Computed values

## Mo(110) surface with a 1/2 ML (2×1) oxygen overlayer in threefold sites, surface Mo atom (bonded to O and 10 Mo, and to O and C of the adsorbate; 1.2 Å below the adsorbate-free surface's top heavy atom; one of 2 alike) beside intact adsorbed RuCpEt(CO)2, at a coverage of 0.89/nm²
r2SCAN on r2SCAN+rVV10 geometries results
ground-state Bader charge of Mo: 0.59 e
net Bader charge of the core-ionized molybdenum atom, core-hole charge included: 0.13 e
spread of the Mo 3d5/2 initial-state shifts across like atoms (highest minus lowest): 0.09 eV

## molybdenite (MoS2) [P63/mmc, hexagonal], N_S-H_i, 2H polytype, at the measured lattice, charge 0, atom: Mo with 1 N at 2.09 Å and 5 S at 2.40 to 2.41 Å, 2.1 Å from the defect
r2SCAN results
ground-state Bader charge of Mo: 1.37 e
change in Mo Bader charge relative to the perfect crystal: 0.11 e